Computed values

| Compound | Symmetry | Case | Theory | Theoretical Eg^dir [eV] |
|---|---|---|---|---|
| BaSrMgTeO6 | F-43m | - | HSE06@PBE | 3.632 |
| WMoSe3Te | P3m1 | +1.6% biaxial strain in the (0001) plane | DFT-LDA | 0.736 |